Simulation summary

crystal	system	functional	remark	thermochemical threshold E_th(0 K) [eV]
gas-phase dissociative ionization e⁻ + SnH2(NMe2)2 → SnH2(NMe2) + NMe2⁺ + 2 e⁻	-	B2GP-PLYP-D3(BJ)//ωB97X-D3(BJ)	not checked against measurements; a ground state's spin is unsure; the ion is taken intact, though it has a lower isomer	11.29
gas-phase dissociative electron attachment e⁻ + AlMe → Al⁻ + CH3	-	B2GP-PLYP-D3(BJ)//ωB97X-D3(BJ)	not checked against measurements	2.66
the gas-phase dissociative electron attachment e⁻ + InFI2 → InFI + I⁻	-	ωB97M-V//ωB97X-D3(BJ)	not checked against measurements	-0.43
OH⁻ formation from WO(OH)2 by gas-phase DEA with loss of neutral WO(OH)	-	PBE0-D3(BJ)//ωB97X-D3(BJ)	not checked against measurements	3.50
gas-phase dissociative electron attachment e⁻ + InMe3(NHMe2) → InMe2(NHMe2) + CH3⁻	-	r2SCAN-D4//ωB97X-D3(BJ)	not checked against measurements	2.68
electron-attachment-induced dissociation of gaseous VCl into Cl⁻ and a neutral vanadium atom	-	r2SCAN-D4//ωB97X-D3(BJ)	not checked against measurements; a ground state's spin is unsure	1.37
gas-phase dissociative ionization e⁻ + VO(OMe)2 → V(OMe)2 + O⁺ + 2 e⁻	-	ωB97M-V//ωB97X-D3(BJ)	not checked against measurements	19.52
the gas-phase dissociative ionization e⁻ + i-C3F7OCH3 → (CF3)2CFOCH2⁺ + H + 2 e⁻	parent molecule: heptafluoroisopropyl methyl ether	PBE0-D3(BJ)//ωB97X-D3(BJ)	-	12.10
gas-phase dissociative ionization e⁻ + Hf(NMe2)2 → Hf(NMe2) + NMe2⁺ + 2 e⁻	-	PBE0-D3(BJ)//ωB97X-D3(BJ)	not checked against measurements; a ground state's spin is unsure; the ion is taken intact, though it has a lower isomer	12.50
ion-pair production in the gas phase (e + Mn(CO)5 → CO⁺ + Mn(CO)4⁻ + e)	-	PBE0-D3(BJ)//ωB97X-D3(BJ)	not checked against measurements	13.66
the gas-phase ion-pair formation e⁻ + Hf(OMe)4(PH3) → Hf(OMe)3(PH3)⁺ + OCH3⁻ + e⁻	-	PBE0-D3(BJ)//ωB97X-D3(BJ)	not checked against measurements	7.90
the gas-phase dissociative ionization e⁻ + SiHF → SiH⁺ + F + 2 e⁻	-	ωB97M-V//ωB97X-D3(BJ)	not checked against measurements	13.95
electron-attachment-induced cleavage of vapor-phase BiF4 into neutral BiF3 and the atomic fluorine anion	-	B2GP-PLYP-D3(BJ)//ωB97X-D3(BJ)	not checked against measurements	-2.47
the gas-phase dissociative ionization e⁻ + SiH3(CF3) → SiH3⁺ + CF3 + 2 e⁻	-	PBE0-D3(BJ)//ωB97X-D3(BJ)	not checked against measurements	11.63
the gas-phase dissociative electron attachment e⁻ + AlHPh → AlPh⁻ + H	-	r2SCAN-D4//ωB97X-D3(BJ)	not checked against measurements	1.66
the gas-phase ion-pair formation e⁻ + Zn(OMe)2 → Zn(OMe)⁻ + OCH3⁺ (rearranged) + e⁻	-	CCSD(T)//ωB97X-D3(BJ)	not checked against measurements	9.16